Calculated properties

formula & case & theory & remark & sole stable charge state within the In0.5Ga0.5As band gap [e] \\
\hline
As dangling bond (backed by two Ga and one In) with Se in place of the As near the interface of Al2O3 on In0.5Ga0.5As(110) & 0.6 Å into the In0.5Ga0.5As from interface 1, the upper (110) face of In0.5Ga0.5As against Al2O3 & TASK & one site in one model; shallow levels aren't counted & 0.00 \\